Computed values

Compound, Space group, Theory, Result
TiTaNb6, Amm2, DFT (r2SCAN), nearest neighbours (Nb–Nb) 2.81 Å; nearest neighbours (Ta–Nb) 2.84 Å; nearest neighbours (Ti–Nb) 2.84 Å
NaLiCa2Cl6, R3, r2SCAN+rVV10, nearest neighbours (Li–Cl) 2.54 Å; nearest neighbours (Na–Cl) 2.68 Å; nearest neighbours (Ca–Cl) 2.69 Å
Na4Pt3RhO8, C2/m, DFT (r2SCAN), nearest neighbours (Pt–O) 2.02 Å; nearest neighbours (Rh–O) 2.02 Å; nearest neighbours (Na–O) 2.25 Å
LaCdAsO, P4/nmm, DFT (r2SCAN), nearest neighbours (La–O) 2.41 Å; nearest neighbours (Cd–As) 2.76 Å
FeCo2Pt8, C2/m, DFT (r2SCAN), nearest neighbours (Co–Pt) 2.64 Å; nearest neighbours (Fe–Pt) 2.70 Å
ordered Sr0.5Ca0.5Sn2, F-43m, DFT (r2SCAN), nearest neighbours (Sn–Sn) 3.12 Å; nearest neighbours (Sr–Sn) 3.69 Å; nearest neighbours (Ca–Sn) 3.70 Å
KAgPuBr6, P-31c, r2SCAN+rVV10, nearest neighbours (Pu–Br) 2.77 Å; nearest neighbours (Ag–Br) 2.85 Å; nearest neighbours (K–Br) 3.20 Å
Y3Cu4Ge4, Immm, DFT (r2SCAN), nearest neighbours (Cu–Ge) 2.32 Å; nearest neighbours (Y–Ge) 3.05 Å; nearest neighbours (Y–Cu) 3.08 Å
trizinc diantimonide (Zn3Sb2), C2/m, r2SCAN+rVV10, nearest neighbours (Zn–Zn) 2.54 Å; nearest neighbours (Zn–Sb) 2.57 Å
Fe2AlSi, P4/mmm, DFT (r2SCAN), nearest neighbours (Fe–Al) 2.40 Å; nearest neighbours (Fe–Si) 2.40 Å
ordered TlBr0.5Cl0.5, Fm-3m, r2SCAN+rVV10, nearest neighbours (Tl–Br) 3.35 Å; nearest neighbours (Tl–Cl) 3.35 Å
Co2IrPd, P4/mmm, DFT (r2SCAN), nearest neighbours (Co–Ir) 2.60 Å; nearest neighbours (Co–Pd) 2.66 Å
Zr3NiIr2GaAl2, Amm2, DFT (r2SCAN), nearest neighbours (Ni–Al) 2.46 Å; nearest neighbours (Ni–Ga) 2.48 Å; nearest neighbours (Ir–Al) 2.70 Å; nearest neighbours (Zr–Ir) 2.75 Å
C8H6FNO, P21, r2SCAN+rVV10, nearest neighbours (H–N) 1.02 Å; nearest neighbours (C–H) 1.08 Å; nearest neighbours (C–O) 1.23 Å; nearest neighbours (C–F) 1.36 Å; nearest neighbours (C–C) 1.38 Å
VPd5Au4, P4/mmm, DFT (r2SCAN), nearest neighbours (V–Pd) 2.67 Å; nearest neighbours (Au–Au) 2.82 Å; nearest neighbours (Pd–Pd) 2.82 Å
RbScVCl6, P-31c, r2SCAN+U+rVV10, nearest neighbours (Sc–Cl) 2.49 Å; nearest neighbours (V–Cl) 2.49 Å; nearest neighbours (Rb–Cl) 3.23 Å